Computed values

According to r2SCAN+rVV10, Fm-3m KBr(110) on P21/m V2O5(001) has a W$_{sep}$ of 0.24 J m-2, a shortest interatomic distance across the interface of 2.61 angstrom and an interfacial dipole shift of -1.18 eV.

According to r2SCAN+rVV10 with HSE06 band edges, Fddd RuAl2(111) on I-42d SiO2(101) has a barrier height for holes going from RuAl$_{2}$ to SiO$_{2}$ of 5.96 eV and a barrier height for electrons going from SiO$_{2}$ to RuAl$_{2}$ of -1.27 eV.

According to r2SCAN+rVV10 with HSE06 band edges, a film of 4H SiC(10$\bar{1}$0) on orthorhombic RuP$_{2}$(001) has a barrier height for holes going from SiC to RuP$_{2}$ of -0.91 eV and a barrier height for electrons going from RuP$_{2}$ to SiC of 1.19 eV.

According to r²SCAN, the crystalline Nb$_{3}$VN$_{4}$/ZrO$_{2}$ interface, with 2 O/nm² at the interface (remark: a learned potential made the glass) has a work function of the separated electrode of 4.514 eV and an ideal work of separation with unrelaxed surfaces of 3.094 J m-2.

According to HSE06, Ti dopant on the interfacial Mo site of the MoSi$_{2}$(110)/Si(001) contact (2D concentration of 1.12×10¹⁴ atoms per cm²) (remark: another sort of site lies lower; an idealized interface; the same calculation in r2SCAN failed its lab check) has a relative energy when substituting for Si in the first MoSi$_{2}$ atomic layer (main interface site = 0) of -0.17 eV, an energy change on moving the impurity from the main interface site to the Mo site in the second atomic layer of MoSi$_{2}$ of -0.01 eV and an E(Mo site, bulk MoSi$_{2}$) − E(main interface site) of 0.49 eV.

At the r2SCAN with HSE06 band edges level, the AlAs(110)/Ag interface (remark: this method failed a lab check: a barrier's change between two contacts on one III–V crystal; this method failed a lab check: a barrier's change between two nitrides or other such compounds on Si or Ge) shows an n-SBH of 1.00 eV and a p-SBH of 0.99 eV.

According to r2SCAN with hybrid band edges, the ErPrO$_{3}$/AlGaAs$_{2}$ heterojunction (remark: a learned potential made the glass; this method failed its lab check; 4f levels left out) has an electron barrier height of 1.055 eV and a hole barrier height of 2.40 eV.

According to r2SCAN+rVV10 with HSE06 band edges, a film of hexagonal InN(10$\bar{1}$0) on TiO$_{2}$(112) [I4$_{1}$/amd] has a barrier height for holes going from InN to TiO$_{2}$ of 2.12 eV and a barrier height for electrons going from TiO$_{2}$ to InN of -0.79 eV.

At the r2SCAN+rVV10 level, tetragonal ZrO$_{2}$(100)/cubic FeSi(110) shows a W$_{sep}$ of 1.60 J m-2, a shortest interatomic distance across the interface of 1.70 angstrom and an interfacial dipole shift of -2.39 eV.

According to r2SCAN with HSE06 band edges, the ZnO(0001)/ScP interface (remark: this method failed its lab check) has an n-SBH of -0.61 eV and a p-SBH of 3.11 eV.

According to r2SCAN+rVV10, I4/mmm NbGa3(001) on Pm-3m TbMg(100) has a W$_{sep}$ of 3.13 J m-2, a shortest interatomic distance across the interface of 2.92 angstrom and a work function difference (NbGa$_{3}$ minus TbMg) of 1.75 eV.

At the r2SCAN+rVV10 with HSE06 band edges level, the fcc Cu(110)/orthorhombic LaYO$_{3}$(001) interface (remark: this method failed a lab check: a barrier's change between two metals on one substrate) shows an n-SBH of 2.82 eV and a p-SBH of 3.53 eV.

At the HSE06 + spin-orbit coupling level, the InSb/Hg$_{0.25}$Mg$_{0.75}$Te heterojunction, coherently strained to (110)-oriented InSb shows a barrier height for holes going from InSb to Hg$_{0.25}$Mg$_{0.75}$Te of 1.111 eV, a calculated bandgap of InSb of 0.077 eV and a calculated bandgap of Hg$_{0.25}$Mg$_{0.75}$Te of 1.777 eV.

At the r2SCAN+rVV10 level, the Au(111)–rock salt-type NbC(110) interface shows a W$_{sep}$ of 2.98 J m-2, a metal–substrate work of adhesion W$_{a}$ (not exceeding 2σ_metal) of 2.45 J m-2, a contact angle θ of 0 degrees and an equilibrium interface separation d$_{eq}$ of 2.21 angstrom.

At the HSE06 level, a film of tetragonal ZnSiAs$_{2}$(101) on tetragonal ZnSnP$_{2}$(101), lattice match 2 (remark: not checked against measurements) shows a barrier height for holes going from ZnSiAs$_{2}$ to ZnSnP$_{2}$ of 0.20 eV and a barrier height for electrons going from ZnSnP$_{2}$ to ZnSiAs$_{2}$ of 0.17 eV.

According to r2SCAN with HSE06 band edges, the 4H-SiC(0001)/InP$_{3}$ interface (remark: this method failed its lab check) has an n-SBH of 0.93 eV and a p-SBH of 2.20 eV.

At the r2SCAN+rVV10 with HSE06 band edges level, R-3c Zr3O(11-23) on F-43m BeTe(110) (remark: this method failed a lab check: a barrier's change between two metals on one substrate) shows an n-SBH of 1.18 eV and a p-SBH of 1.21 eV.

According to r²SCAN, the largely disordered Be$_{3}$Pb/Al$_{2}$O$_{3}$ interface, with 7 O/nm² at the interface (remark: a learned potential made the glass; this method failed its lab check) has a Φ$_{m}$,eff of 3.908 eV.

According to r²SCAN, Ti$_{5}$Si$_{3}$(0001)//Si$_{0.5}$Ge$_{0.5}$(111) interface, As on Ge/Si site (2D concentration of 0.63×10¹⁴ atoms per cm²) (remark: another sort of site lies lower; an idealized interface; this method failed its lab check) has a change in n-type Schottky barrier height (doped − undoped) of 0.00 eV.

According to r²SCAN, HfN on β-Ga2O3(100) has an interfacial energy per unit area (γ$_{int}$) of -2.17 J m-2.

At the r2SCAN+rVV10 level, the Mg(0001)–FeB-type TiB(101) interface shows a W$_{sep}$ of 2.50 J m-2, a metal–substrate work of adhesion W$_{a}$ (not exceeding 2σ_metal) of 1.33 J m-2, a contact angle θ of 0 degrees and an equilibrium interface separation d$_{eq}$ of 1.48 angstrom.

At the r2SCAN+rVV10 with HSE06 band edges level, the CaCd2P2(0001)/BaSnF6(11-20) heterojunction shows a barrier height for holes going from CaCd$_{2}$P$_{2}$ to BaSnF$_{6}$ of 6.96 eV and a barrier height for electrons going from BaSnF$_{6}$ to CaCd$_{2}$P$_{2}$ of 0.83 eV.

At the r²SCAN level, the ZnTe(110)/HfGe interface shows an interfacial energy per unit area (γ$_{int}$) of 1.09 J m-2.

At the HSE06 + spin-orbit coupling level, In0.75Ga0.25As0.625Sb0.375/GaSb on GaSb(001) shows a barrier height for electrons going from In$_{0.75}$Ga$_{0.25}$As$_{0.625}$Sb$_{0.375}$ to GaSb of 0.722 eV, a barrier height for holes going from In$_{0.75}$Ga$_{0.25}$As$_{0.625}$Sb$_{0.375}$ to GaSb of -0.238 eV, a calculated bandgap of In$_{0.75}$Ga$_{0.25}$As$_{0.625}$Sb$_{0.375}$ of 0.105 eV and a calculated bandgap of GaSb of 0.589 eV.